First-principles data

1. MgZr5Ir6 (Immm): r²SCAN computed band gap 0.0 eV
2. Y2Ir2Sn (Immm): HSE06 computed band gap 0.0 eV
3. Li2Ce2As2O (I4/mmm): HSE06 computed band gap 0.1 eV
4. C8H11Cl2CuN2 (P-1, triclinic): HSE06 computed band gap 3.5 eV
5. LiPaAsN (P4/nmm): HSE06 computed band gap 0.5 eV
6. PdSiF6 (R-3, rhombohedral): HSE06 computed band gap 4.4 eV
7. Ca4C3S (R3m): HSE06 computed band gap 0.0 eV
8. Y4SiS3 (Pm-3m, cubic): HSE06 computed band gap 0.0 eV
9. SrNi2TeO6 (R3, rhombohedral): HSE06 computed band gap 3.6 eV
10. potassium samarium indium iodide KSmIn2I6 (R3, rhombohedral): HSE06 (remark: 4f levels left out) computed band gap 3.1 eV
11. C16H12BrFO2S (P-1, triclinic): r2SCAN+rVV10 computed band gap 3.5 eV
12. strontium bismuth vanadium oxide SrBi6V4O20 (P-1, triclinic): HSE06 computed band gap 4.0 eV
13. Cs2CdGeCl6 (Fm-3m): HSE06 computed band gap 2.7 eV
14. CsRbGeO3 (C2/m, monoclinic): HSE06 computed band gap 5.1 eV
15. scandium plutonium sulfide Sc2PuS4 (Cmcm, orthorhombic): HSE06 computed band gap 0.0 eV
16. RbPbPS4 (Pnma): r2SCAN+rVV10 computed band gap 2.7 eV